Crystal	Space group	Case	Theory	Remark	Relative energy E_rel (reference: I4mm ordering) [meV per atom]
tetragonal BaSrTi2O6 (barium strontium titanium oxide)	P4/mmm	P4/mmm configuration, 67% heteroatomic pairs	r2SCAN	doubtful: it includes the strain energy of another functional's geometry	-2.595
tetragonal BaCaHf2O6 (barium calcium hafnium oxide)	P4mm	P4mm configuration, 33% heteroatomic pairs	optB88-vdW	doubtful: it includes the strain energy of another functional's geometry	9.634